First-principles data

beta-Ga2O3 [C2/m], nearest-neighbor V_{O}–Ca_{Ga} pair, charge +3, spin 1, on the Ga site with 4 O at a mean 1.84 Å and the O site with 3 Ga at a mean 1.91 Å, about C1 symmetry, nucleus: Ca with 5 O at 2.09 to 2.50 Å, part of the defect, 2.37 Å from the atom with the most spin by r²SCAN on HSE06 geometries → C_Q(⁴³Ca) 2.59 MHz, spin density integrated over the atom's Voronoi cell -0.009 electrons
Ni_i in a-Si:H ([H] = 10 at.%), charge 0, mean over cells' lowest sites by r²SCAN (remark: a learned potential made the glass) → net spin magnetization 0.0 μB